DFT results

When rhombohedral Ag3 S8 Sb1 Y3 (space group R-3m, no. 166) is calculated with DFT-r2SCAN, the average atomic basin volume of silver from Bader analysis is 19.0 Å3, the average atomic basin volume of yttrium from Bader analysis is 14.5 Å3, the average atomic basin volume of antimony from Bader analysis is 17.0 Å3 and the average atomic basin volume of sulfur from Bader analysis is 27.6 Å3.
We ran r2SCAN+rVV10 on monoclinic Br4 Mg1 Sr1 (space group P2/m, no. 10) and found that its average atomic basin volume of strontium from Bader analysis is 19.2 Å3, its average atomic basin volume of magnesium from Bader analysis is 6.2 Å3 and its average atomic basin volume of bromine from Bader analysis is 40.4 Å3.
When tetragonal Ir5 Sn7 (space group I4mm, no. 107) is calculated with DFT-r2SCAN, the average atomic basin volume of iridium from Bader analysis is 21.6 Å3 and the average atomic basin volume of tin from Bader analysis is 18.8 Å3.
We ran DFT-r2SCAN on cubic Ga1 Mn1 Ni1 Rh1 (space group F-43m, no. 216) and found that its average atomic basin volume of manganese from Bader analysis is 10.3 Å3, its average atomic basin volume of nickel from Bader analysis is 12.5 Å3, its average atomic basin volume of rhodium from Bader analysis is 17.2 Å3 and its average atomic basin volume of gallium from Bader analysis is 11.9 Å3.
We ran DFT-r2SCAN on Sr3Pd3Zn2 (space group Cmcm) and found that its average atomic basin volume of strontium from Bader analysis is 20.3 Å3, its average atomic basin volume of palladium from Bader analysis is 29.9 Å3 and its average atomic basin volume of zinc from Bader analysis is 19.4 Å3.
We ran r2SCAN+rVV10 on trigonal Ce1 Cl6 Li2 (space group P-31c, no. 163) and found that its average atomic basin volume of lithium from Bader analysis is 3.7 Å3, its average atomic basin volume of cerium from Bader analysis is 17.5 Å3 and its average atomic basin volume of chlorine from Bader analysis is 31.6 Å3.
When rhombohedral Ba10 Cl4 I1 N5 (space group R-3m, no. 166) is calculated with r2SCAN+rVV10, the average atomic basin volume of barium from Bader analysis is 27.5 Å3, the average atomic basin volume of nitrogen from Bader analysis is 21.6 Å3, the average atomic basin volume of iodine from Bader analysis is 45.0 Å3 and the average atomic basin volume of chlorine from Bader analysis is 33.2 Å3.
We ran r2SCAN+rVV10 on monoclinic Ba1 Br6 Cs3 Rb2 (space group C2/m, no. 12) and found that its average atomic basin volume of cesium from Bader analysis is 42.9 Å3, its average atomic basin volume of rubidium from Bader analysis is 30.0 Å3, its average atomic basin volume of barium from Bader analysis is 32.1 Å3 and its average atomic basin volume of bromine from Bader analysis is 48.5 Å3.
When tetragonal B2 Fe5 Mn1 Nb2 (space group P4/mbm, no. 127) is calculated with DFT-r2SCAN, the average atomic basin volume of niobium from Bader analysis is 12.7 Å3, the average atomic basin volume of manganese from Bader analysis is 11.5 Å3, the average atomic basin volume of iron from Bader analysis is 11.3 Å3 and the average atomic basin volume of boron from Bader analysis is 8.5 Å3.
When triclinic Bi2 Li4 O5 (space group P-1, no. 2) is calculated with DFT-r2SCAN, the average atomic basin volume of lithium from Bader analysis is 3.1 Å3, the average atomic basin volume of bismuth from Bader analysis is 21.5 Å3 and the average atomic basin volume of oxygen from Bader analysis is 17.3 Å3.
We ran DFT-r2SCAN on La2TaPt4Ge3 (space group P-4m2) and found that its average atomic basin volume of lanthanum from Bader analysis is 21.0 Å3, its average atomic basin volume of tantalum from Bader analysis is 15.4 Å3, its average atomic basin volume of platinum from Bader analysis is 23.3 Å3 and its average atomic basin volume of germanium from Bader analysis is 15.9 Å3.
We ran r2SCAN+rVV10 on cubic Au3 Po4 Ta1 (space group P-43m, no. 215) and found that its average atomic basin volume of tantalum from Bader analysis is 17.8 Å3, its average atomic basin volume of gold from Bader analysis is 28.1 Å3 and its average atomic basin volume of polonium from Bader analysis is 37.3 Å3.